Calculated properties

La2Y2Lu2O9 [P3m1, no. 156]; DFT (PBE); formation enthalpy: -3.40 eV atom⁻¹
Li2RhGa [F-43m, no. 216], +3% biaxial strain in the (001) plane; SCAN; electronic DOS in a window of about ±0.2 eV centered on the Fermi energy: 0.314 states/eV per atom; mean magnitude of the group velocity on the Fermi surface: 7.927 10⁵ m/s
spinel MgRh2O4; DFT (LDA) (remark: doubtful: it includes the strain energy of another functional's geometry); formation enthalpy: -1.51 eV atom⁻¹
γ-Y2Si2O7; DFT (PBEsol); total energy with respect to the C2/m structure: 2.13 meV per atom
La2AlInGeSi [Imm2, no. 44], +1.5% uniaxial strain along [100]; DFT (PBEsol); distance from aluminum to the furthest atom in its first coordination sphere: 2.448 Å; ⟨ε_⊥⟩: -0.447 %
BiCoO2S [Pmm2, no. 25]; LDA+U (remark: not the ground state); net magnetization: 0.46 Bohr magnetons per atom
Co2NiCu2 [P3m1], +0.75% uniaxial strain along [0001]; DFT (PBEsol); mean atomic volume: 10.8 A^3/atom
wurtzite MgTe, at 3 GPa; rSCAN; calculated energy gap: 3.42 eV; vs measured: MgTe (β, wurtzite, P63mc) at ambient pressure: band gap = 3.49 eV (direct)